Simulation summary

Compound, Symmetry, Case, lab value, Functional, Remark, Result
YCo3Ag3, "P4/nmm, tetragonal", -, -, r²SCAN, -, heat of formation -0.08 eV/atom
(210) BaCu2S2 surface, "P21/c, monoclinic", -, -, r²SCAN, -, surface energy 0.48 J m-2
AlVO(BO3), Pnma, -, -, r²SCAN+U, -, rigidity modulus 93 GPa; tensile modulus 240 GPa
nickel chromite (NiCr2O4), "Imma, orthorhombic", -, -, r²SCAN+U, -, rigidity modulus 65 GPa; tensile modulus 175 GPa
Fe2GeAs3, "P21, monoclinic", -, -, r²SCAN, -, stabilization energy of the best altermagnetic state over the best non-altermagnetic state -4.4 meV per magnetic atom
CrIr2Ag, "P63/mmc, hexagonal", -, -, r²SCAN, -, net magnetic moment μ 0.00 Bohr magnetons per atom
(01-18) V3Tc3MnRu surface, "R3m, rhombohedral", -, -, r²SCAN+rVV10, -, surface energy 3.30 J m-2
Na2FeAlMo2O10, "P-1, triclinic", -, -, r²SCAN+U, -, spin-spiral energy gain over the lowest collinear state 0.0 meV per magnetic atom; angle away from parallel or antiparallel alignment for the spiral's nearest rotating spins 0.00 °; turn angle per unit length of the magnetic spiral 0 ° per nm
CaCr2Bi2, "I4/mmm, tetragonal", -, -, r²SCAN, -, net magnetic moment μ 0.00 Bohr magnetons per atom
AlSi3C3N, "R3m, rhombohedral", -, -, r²SCAN, -, rigidity modulus 177 GPa; tensile modulus 419 GPa
Ir2SiO7, "P1, triclinic", -, -, r²SCAN+rVV10, the magnetic order is undecided, highest magnetic moment on any atom 0.57 Bohr magnetons; saturation magnetization 0.00 T; abs((N_↑ − N_↓)/(N_↑ + N_↓)) at EF 0.00 %; energy gain of the FM state over the most stable alternative spin configuration -4 meV per magnetic atom
calcium fluoride (CaF2), "P6/mmm, hexagonal", -, "CaF2 (fluorite, Fm-3m): bulk modulus = 86.4 GPa", r²SCAN, -, bulk modulus 71 GPa
(411) K3BaNb4O12 surface, "Im-3m, cubic", -, -, r²SCAN, -, surface energy 1.00 J m-2
manganese(II) fluoride (MnF2), "Fd-3m, cubic", -, "MnF2 (rutile, P42/mnm): band gap = 9.0 eV", r²SCAN+U, -, computed band gap 4.50 eV
MgPtAl, "P63/mmc, hexagonal", -, -, the relaxation of a second structure type (r²SCAN), -, DFT energy gap in the C1_b (MgAgAs-type) structure 0.00 eV
Mn2SiO6, "Pnnm, orthorhombic", -, -, HSE, -, highest magnetic moment on any atom 2.50 Bohr magnetons; saturation magnetization 0.00 T; energy gain of the FM state over the most stable alternative spin configuration -16 meV per magnetic atom
MgFeIr2, "Fm-3m, cubic", -, -, r²SCAN, -, net magnetic moment μ 1.04 Bohr magnetons per atom
ScSiO3, "P21/c, monoclinic", -, -, r²SCAN, -, heat of formation -3.28 eV/atom
Y12Fe2Ru3Pb, "Immm, orthorhombic", -, -, r²SCAN, -, calculated density 6.08 g/cm^3; decomposition energy (negative if stable) 50 meV atom⁻¹; cohesive energy (E_coh) 4.73 eV/atom; total density of states (TDOS) at EF 0.80 per eV per atom
Cu4AgZn4Ga, "P4/m, tetragonal", -, -, r²SCAN+rVV10, -, heat of formation -0.08 eV/atom
YCoCdZn3, "R3m, rhombohedral", -, -, r²SCAN, -, rigidity modulus 44 GPa; tensile modulus 113 GPa
LaIrSi, "P213, cubic", -, -, r²SCAN, -, decomposition energy (negative if stable) -68 meV atom⁻¹; total density of states (TDOS) at EF 0.30 per eV per atom
GeSi, P3112, no spin, -, r²SCAN, -, heat of formation 0.07 eV/atom
Au5BO4, "P1, triclinic", -, -, r²SCAN, -, net magnetic moment μ 0.00 Bohr magnetons per atom
HoNiPb5, "Pmma, orthorhombic", -, -, r²SCAN, 4f moments left out, net magnetic moment μ 0.00 Bohr magnetons per atom
KBiS, "P-3m1, trigonal", -, -, optB86b-vdW, -, net magnetic moment μ 0.00 Bohr magnetons per atom
K2SeI6, "P21/c, monoclinic", -, -, HSE, -, computed band gap 1.93 eV
ZnFeO2, "Fdd2, orthorhombic", start: HSE06, -, spin-polarised G₀W₀@HSE06, -, HSE06+G0W0 offset of the lowest empty d level above the conduction band minimum 2.97 eV
LiMgMoN3, Cc, -, -, derived from AFQMC on cohesion (with the RPA's size correction), -, correlation part of the cohesive energy 2.80 eV/atom
beryllium phosphide (Be3P2), "P63mc, hexagonal", -, -, r²SCAN, -, net magnetic moment μ 0.00 Bohr magnetons per atom
Mo3Mn, "Pm-3n, cubic", -, -, r²SCAN, -, rigidity modulus 113 GPa; tensile modulus 289 GPa
BaY2WTe6, "P21/m, monoclinic", -, -, r²SCAN, -, net magnetic moment μ 0.00 Bohr magnetons per atom